With TASK, we obtain for AlNb₃O₆ (space group P6₃22, hexagonal) a TASK-calculated energy separation between the lowest direct gap and the fundamental gap of 0.11 eV.
With TASK, we obtain for BeC₂Li₂Si (space group I-42d, tetragonal) a TASK-calculated energy separation between the lowest direct gap and the fundamental gap of 0.00 eV.
Calculations on AlCoO₃ (space group C2/m, monoclinic) with TASK yield a TASK-calculated energy separation between the lowest direct gap and the fundamental gap of 0.18 eV.
Calculations on BaMgO₆SrW (space group F-43m, cubic) with TASK yield a TASK-calculated energy separation between the lowest direct gap and the fundamental gap of 0.06 eV.
With TASK, we obtain for Al₂MgO₆Si (space group Cmcm, orthorhombic) a TASK-calculated energy separation between the lowest direct gap and the fundamental gap of 0.00 eV.
Calculations on AcAlCoLaO₆ (space group P4₂/mmc, tetragonal) with TASK yield a TASK-calculated energy separation between the lowest direct gap and the fundamental gap of 0.00 eV.
Calculations on MgNb2O4 (space group Pnnm) with TASK yield a TASK-calculated energy separation between the lowest direct gap and the fundamental gap of 0.00 eV.
Calculations on Sn(BF4)F (space group P21) with TASK yield a TASK-calculated energy separation between the lowest direct gap and the fundamental gap of 0.00 eV.
With TASK, we obtain for CaMgAl2Si2N6 (space group P21) a TASK-calculated energy separation between the lowest direct gap and the fundamental gap of 0.06 eV.
Calculations on rocksaline MgN₂W with TASK yield a TASK-calculated energy separation between the lowest direct gap and the fundamental gap of 0.76 eV.
With TASK, we obtain for Ba3ZnO4 (space group R-3c) a TASK-calculated energy separation between the lowest direct gap and the fundamental gap of 0.08 eV.
With TASK, we obtain for full-Heusler Fe₂GeTi (space group Fm-3m, cubic) a TASK-calculated energy separation between the lowest direct gap and the fundamental gap of 0.04 eV.
Calculations on double perovskite barium magnesium tungstate with TASK yield a TASK-calculated energy separation between the lowest direct gap and the fundamental gap of 0.05 eV.
With TASK, we obtain for monoclinic dysprosium sesquioxide (remark: 4f levels left out) a TASK-calculated energy separation between the lowest direct gap and the fundamental gap of 0.18 eV.
Calculations on Ag₂Ba₃Nd₂O₅Te₂ (space group Cmc2₁, orthorhombic) with TASK (remark: 4f levels left out) yield a TASK-calculated energy separation between the lowest direct gap and the fundamental gap of 0.00 eV.
Calculations on Hf3ZrO8 (space group I-42m) with TASK yield a TASK-calculated energy separation between the lowest direct gap and the fundamental gap of 0.02 eV.